First-principles data

r²SCAN+rVV10 run on AuAsTe (space group No. 8) finished: width of hyperbolic range = 0.00 eV, mean interband ε2 from 800 to 2500 nm = 41
DFT (r2SCAN) run on CaMgIn6 (space group No. 123) finished: width of hyperbolic range = 0.00 eV, mean interband ε2 from 800 to 2500 nm = 61